hybrid DFT (HSE06) gives BaPdAs (space group P-6m2) a formation energy of -1.1 eV/atom.
DFT (r2SCAN) gives C15b Laves phase CaMgNi4 (remark: doubtful: it includes the strain energy of another functional's geometry) a formation energy of -0.1 eV/atom.
hybrid DFT (HSE06) predicts that Nb5WMo4 (space group P4/mmm) has a density of states within about 0.2 eV of the Fermi level of 0.552 states/eV per atom, a shear modulus (Hill average) of 74.07 GPa, a Young's modulus (Hill average) of 201.5 GPa, an elastic constant C11 of 412.0 GPa, an elastic constant C12 of 160.0 GPa and an elastic constant C13 of 150.9 GPa.
PET-OMAD-S (machine-learned potential) gives LuYIn6 (space group P4/mmm) a volume of 23 Å³/atom.